monoclinic SnTe$_{3}$ (space group P2$_{1}$/m); r2SCAN+rVV10; modulus of rigidity: 17 GPa; Young's modulus (Y): 40 GPa
monoclinic Sr$_{12}$BiCu$_{12}$Sc$_{11}$Se$_{36}$ (space group C2/m); DFT-r2SCAN; average volume per atom: 23 Å³ per atom
Hf7N8 (space group P-1); DFT-r2SCAN; ρ$_{calc}$: 12.39 g/cm³; formation energy with respect to competing phases: -5 meV atom⁻¹; cohesive energy per atom: 7.43 eV per atom; D(E$_{F}$): 0.20 per eV per atom
trigonal TiRhZn (space group P$\bar{3}$m1); DFT-r2SCAN; maximum local moment m$_{max}$: 0.49 μ_B; μ$_{0M}$: 0.00 T; abs((N_↑ − N_↓)/(N_↑ + N_↓)) at E$_{F}$: 0.00 %; energy change from FM to the most stable non-FM ordering: -315 meV per magnetic atom
monoclinic YBi$_{3}$S$_{6}$ (space group P2$_{1}$/m); r2SCAN+rVV10; ρ$_{calc}$: 6.02 g/cm³; formation energy with respect to competing phases: 19 meV atom⁻¹; cohesive energy per atom: 3.97 eV per atom
BaYAgSe3 (space group Cmcm); DFT-r2SCAN; bulk modulus B$_{0}$: 47 GPa
filled skutterudite LaOs$_{4}$Sb$_{12}$(310); r2SCAN+rVV10; surface formation energy: 1.3 J/m^2
orthorhombic YNi$_{2}$In(001) (space group Pmma), treated as non-magnetic; DFT-r2SCAN; electron work function: 4.0 eV
trigonal Pd$_{3}$P$_{2}$S$_{8}$ (space group P$\bar{3}$m1); DFT-HSE06; calculated band gap: 2.6 eV [measured: optical gap 2.2 eV (approximate value)]
orthorhombic LiNiVO$_{4}$ (space group Imma); r2SCAN+U; net spin moment: 0.0 Bohr magnetons per atom
orthorhombic Cs$_{4}$Mg$_{3}$Cl$_{10}$ (space group Cmce); r2SCAN+rVV10; modulus of rigidity: 11 GPa; Young's modulus (Y): 29 GPa
orthorhombic Sc$_{3}$BO$_{6}$ (space group Pnma); a fit to the RPA's screening (on r2SCAN's bands); screening parameter μ: 1.45 Å⁻¹
monoclinic K$_{2}$TeS$_{3}$(012) (space group P2$_{1}$/c); DFT-r2SCAN; surface formation energy: 0.2 J/m^2
monoclinic Ga$_{3}$AsTeSe$_{2}$(010) (space group Cm); r2SCAN+rVV10; ionization energy: 5.2 eV
bridgmanite (MgSiO$_{3}$); DFT-r2SCAN; ρ$_{calc}$: 4.10 g/cm³; formation energy with respect to competing phases: 201 meV atom⁻¹; cohesive energy per atom: 5.85 eV per atom [measured: density 4.1 g/cm³ (perovskite, 298 K, magnesium end-member)]
tetragonal Ba$_{3}$V$_{2}$O$_{7}$(001) (space group I4/mmm); r2SCAN+U (remark: with the H2O split); E$_{ads}$(H$_{2}$O) on a metal or metalloid ion: -1.13 eV; adsorption energy difference (CO minus H$_{2}$O) at a metal or metalloid cation site: 0.94 eV
orthorhombic SrPdGa$_{3}$(011) (space group Cmcm); DFT-r2SCAN; surface formation energy: 0.9 J/m^2
hexagonal Ba$_{5}$Re$_{3}$O$_{15}$I (space group P6$_{3}$cm); r2SCAN+rVV10; calculated band gap: 2.3 eV
monoclinic Ca$_{4}$Ni$_{3}$C$_{5}$ (space group C2/m); DFT-r2SCAN; average volume per atom: 16 Å³ per atom
tetragonal MnCo$_{8}$ (space group I4/mmm), isolated Au impurity; DFT-r2SCAN; solution energy of Au: 0.57 eV; enthalpy of solution of Au at saturation: 0.81 eV; volume change per Au solute atom: 4.0 Å^3
orthorhombic YMgCu$_{10}$ (space group Pmmm); DFT-r2SCAN; average volume per atom: 14 Å³ per atom
SrCuF4 (space group I4/mcm); DFT-HSE06; optical permittivity ε$_{opt}$: 2.22; lowest zone-center optical phonon frequency: 84 cm^-1; highest zone-centre vibrational frequency including the LO shift: 546 cm^-1
LaPt3Al2 (space group P6/mmm); DFT-r2SCAN; ρ$_{calc}$: 11.87 g/cm³; formation energy with respect to competing phases: 0 meV atom⁻¹; cohesive energy per atom: 5.88 eV per atom; D(E$_{F}$): 0.31 per eV per atom
SrCu4Al2 (space group I4/mcm); DFT-r2SCAN; modulus of rigidity: 41 GPa; Young's modulus (Y): 107 GPa